Calculated properties

| compound | space group | method | remark | MgTe–MgS mixing energy (P42/mnm endmembers as reference) [meV atom⁻¹] |
|---|---|---|---|---|
| ordered MgTe0.25S0.75 | Amm2 | r2SCAN meta-GGA | doubtful: the cell and its end members may not have kept one structure | 40.02 |